Simulation summary

Formula	System	Theory	Cl-H distance at its nearest contact with the surface (before the kick) [Å]	net Bader charge of the kicked chlorine atom prior to recoil [e]
SiO2 α-quartz (0001) with 9.7 Q2 silanols per nm², subsequently modified by adding 4.2 HCl per nm²	recoil ejection of Cl from the surface, kick along the outward normal to the Cl atom, which has no covalent bonds to the surface and lies 1.03 Å below the highest atom, 1.44 nm² cell at 0 K	r2SCAN	1.91	-0.69